Computed values

- C23H29O4P (P1): r2SCAN+rVV10 elastic stiffness constant C24 0.4 GPa, elastic stiffness constant C25 -1.2 GPa, elastic stiffness constant C26 1.5 GPa, elastic stiffness constant C34 -1.2 GPa, elastic stiffness constant C35 -0.7 GPa, elastic stiffness constant C36 -0.5 GPa
- Ti3AgC (Pm-3m): r2SCAN elastic stiffness constant C11 352 GPa, elastic stiffness constant C12 71.0 GPa, elastic stiffness constant C44 101 GPa
- ScFe4Ga4Al4 (I4/mmm): r2SCAN elastic stiffness constant C11 249 GPa, elastic stiffness constant C12 46.2 GPa, elastic stiffness constant C13 38.5 GPa, elastic stiffness constant C33 214 GPa, elastic stiffness constant C44 68.9 GPa, elastic stiffness constant C66 69.6 GPa
- Ba2CuZn2P3 (P63/mmc): r2SCAN elastic stiffness constant C11 124 GPa, elastic stiffness constant C12 30.7 GPa, elastic stiffness constant C13 35.2 GPa, elastic stiffness constant C33 129 GPa, elastic stiffness constant C44 37.6 GPa